Calculated properties

crystal & case & theory & remark & result \\
\hline
first intermediate in the cleavage of the Si–O bond of the SiO$_2$ cluster model Si(OH)$_2$F-OSiH$_3$ by H$_2$SO$_4$ in aqueous solution & 3 further explicit waters, etchant at 1 mol/L, its parts already together, associative path; at this point: adduct & ωB97M-V/SMD//B3LYP-D4 & - & Si-O WBO (bond to leaving group) 0.71; central Si atomic charge (IAO) 1.94 e; charge of the departing O atom in the intrinsic atomic orbital basis -1.02 e \\
intermediate in the aqueous cleavage of the Si-O bond of Si(CH3)3-OSi(OH)3 (a cluster model of a silylated oxide or low-k film) by NH2O⁻ & 3 further explicit waters, etchant at 1 mol/L, associative path; at this point: adduct & ωB97M-V/SMD//B3LYP-D4 & - & Si-O WBO (bond to leaving group) 0.39; central Si atomic charge (IAO) 1.50 e; charge of the departing O atom in the intrinsic atomic orbital basis -1.03 e \\
the intermediate in the aqueous cleavage of the Si-O bond of SiH-O at a corner of the cage Si4O6, whose other corners bear H (a cluster model of hydrogen silsesquioxane) by HF with H3O⁺ & 3 further explicit waters, etchant at 1 mol/L, its parts already together, associative path; at this point: adduct & ωB97M-V/SMD//B3LYP-D4 & - & Si-O WBO (bond to leaving group) 0.58; central Si atomic charge (IAO) 1.64 e; charge of the departing O atom in the intrinsic atomic orbital basis -0.98 e; Wiberg bond index (WBI) for the new Si-F bond 0.43 \\
third intermediate in the aqueous cleavage of the Si-O bond of Si(OH)F2-OSiH3 (a cluster model of SiO2) by F⁻ & 3 further explicit waters, etchant at 1 mol/L, associative path; at this point: adduct & ωB97M-V/SMD//B3LYP-D4 & - & Si-O WBO (bond to leaving group) 0.30; central Si atomic charge (IAO) 1.94 e; charge of the departing O atom in the intrinsic atomic orbital basis -0.84 e \\
intermediate in the aqueous cleavage of the Si-O bond of Si(OH)3-OCH3 (a cluster model of deposited SiO2) by OH⁻ & 3 further explicit waters, etchant at 1 mol/L, associative path; at this point: adduct & ωB97M-V/SMD//B3LYP-D4 & - & Si-O WBO (bond to leaving group) 0.49; central Si atomic charge (IAO) 1.85 e; charge of the departing O atom in the intrinsic atomic orbital basis -0.71 e \\
second transition state in the aqueous cleavage of the Si-O bond of Si(CH3)3-OSiH3 (a cluster model of a low-k organosilicate) by water (helped by H2SO4) & 3 further explicit waters, etchant at 1 mol/L, its parts already together, associative path; at this point: Si-O breaks and H transfer & ωB97M-V/SMD//B3LYP-D4 & - & Si-O WBO (bond to leaving group) 0.20; central Si atomic charge (IAO) 1.51 e; charge of the departing O atom in the intrinsic atomic orbital basis -0.87 e \\
second transition state in the aqueous cleavage of the Si-O bond of Si(OSiH3)F2-OSiH3 (a cluster model of SiO2) by water (helped by H2PO4⁻) & 3 further explicit waters, etchant at 1 mol/L, associative path; at this point: H transfer & ωB97M-V/SMD//B3LYP-D4 & - & Si-O WBO (bond to leaving group) 0.71; central Si atomic charge (IAO) 1.95 e; charge of the departing O atom in the intrinsic atomic orbital basis -1.01 e \\
third transition state in the aqueous cleavage of the Si-O bond of Si(OH)3-OAl(OH)3⁻ (a cluster model of a silicate of Al) by HF2⁻ & 3 further explicit waters, etchant at 1 mol/L, associative path; at this point: Si-O breaks & ωB97M-V/SMD//B3LYP-D4 & continuum solvation is poor at so high a charge & Si-O WBO (bond to leaving group) 0.23; central Si atomic charge (IAO) 1.93 e; charge of the departing O atom in the intrinsic atomic orbital basis -0.93 e \\
second transition state in the aqueous cleavage of the Si-O bond of Si(OH)3-OAs(OH)2 (a cluster model of arsenic-doped oxide) by HF with H3O⁺ & 3 further explicit waters, etchant at 1 mol/L, its parts already together, associative path; at this point: 2 H transfers & ωB97M-V/SMD//B3LYP-D4 & - & Si-O WBO (bond to leaving group) 0.65; central Si atomic charge (IAO) 1.89 e; charge of the departing O atom in the intrinsic atomic orbital basis -0.94 e \\
aqueous SiF3-OB(OH)3⁻ & prior to attack on the bond marked by the dash & ωB97M-V/SMD//B3LYP-D4 & continuum solvation is poor at so high a charge & Si-O WBO (bond to leaving group) 0.88; central Si atomic charge (IAO) 2.11 e; charge of the departing O atom in the intrinsic atomic orbital basis -0.95 e; HOMO energy level (E$_{HOMO}$) -10.279 eV; LUMO level (possibly a diffuse orbital) 0.675 eV \\
second intermediate in the aqueous cleavage of the Si-O bond of Si(OH)3-OGa(OH)2(H2O) (a cluster model of a silicate of Ga) by water (helped by H3PO4) & 3 further explicit waters, etchant at 1 mol/L, associative path; at this point: adduct & ωB97M-V/SMD//B3LYP-D4 & - & Si-O WBO (bond to leaving group) 0.57; central Si atomic charge (IAO) 1.89 e; charge of the departing O atom in the intrinsic atomic orbital basis -0.82 e \\
third transition state for Si–O bond cleavage in Si(OSiH$_3$)F$_2$-OSiH$_3$ (SiO$_2$ cluster model) by HCl in water & 3 further explicit waters, etchant at 1 mol/L, its parts already together, associative path; at this point: Si-O breaks & ωB97M-V/SMD//B3LYP-D4 & - & Si-O WBO (bond to leaving group) 0.10; central Si atomic charge (IAO) 1.83 e; charge of the departing O atom in the intrinsic atomic orbital basis -0.88 e \\